DFT results

β-Ga2O3 [C2/m], Hf on Ga's site next to a vacancy of Ga, charge -1, spin 1/2, on the Ga site with 4 O at a mean 1.84 Å and the Ga site with 4 O at a mean 1.84 Å, about Cs symmetry, nucleus: Hf with 6 O at 2.04 to 2.08 Å, part of the defect, 3.74 Å from the atom with the most spin by DD-PBE0 on HSE06 geometries (remark: this charge is never the stable one; the isotropic part lacks core polarization) → ¹⁷⁷Hf isotropic hyperfine parameter a_iso -0.38 MHz, ¹⁷⁷Hf anisotropic hyperfine parameter b (A∥ = a + 2b) 0.06 MHz
2H-AlN, Y_Al–Hf_Al complex, charge 0, spin 1/2, about C1 symmetry, nucleus: Hf with 4 N at 2.02 to 2.10 Å, part of the defect and with the most spin by DD-PBE0 on HSE06 geometries (remark: hardly checked against measurements for such a metal; the orbital term is left out, and may be large; the isotropic part lacks core polarization) → ¹⁷⁷Hf isotropic hyperfine parameter a_iso 105 MHz, ¹⁷⁷Hf anisotropic hyperfine parameter b (A∥ = a + 2b) 25.3 MHz